Computed values

compound  symmetry  system  theory  remark  surface energy [J/m²]
orthorhombic Sc₃IrSi₃(312) slab  Pnma  -  r2SCAN  -  1.70
MnAsSe3  C2/m  (011) surface  r²SCAN+rVV10  may be polar  0.30
scheelite-type NaDyW₂O₈(100) slab  I4̄  -  r2SCAN  -  1.01
Cu2HgGeTe3S  Cm  (11-2) surface  r²SCAN+rVV10  -  0.51
tetragonal Be₂SnGeP₄(110) slab  I4̄  -  r²SCAN+rVV10  -  1.19
pyrite-type OsS₂(210) slab  -  -  r²SCAN+rVV10  -  2.10
monoclinic Cd₂Si₂BiP₃(301̄) slab  C2  -  r²SCAN+rVV10  -  0.73
orthorhombic KRhCd₃(101) slab  Imma  -  r2SCAN  -  0.57
rhombohedral CuSiPSe(112̄0) slab  R3m  -  RPBE  -  0.21
LiTl  Pm-3m  (211) surface  r2SCAN  -  0.54
orthorhombic La₉Ni₅O₁₉(001) slab  Fmm2  -  r2SCAN  -  0.93
monoclinic Lu₁₆O₁₆TeSe₇(100) slab  C2/m  -  r2SCAN  -  0.90
rhombohedral KSbTe₂(101̄1) slab  R3̄m  -  r2SCAN  -  0.19
Sc8RuV7O32  C2  (010) surface  r2SCAN  -  0.45
cubic Ta₂NbIr(211) slab  Fm3̄m  -  r2SCAN  -  2.96
Ca5Sb2Te2  Cmce  (100) surface  r²SCAN+rVV10  -  0.63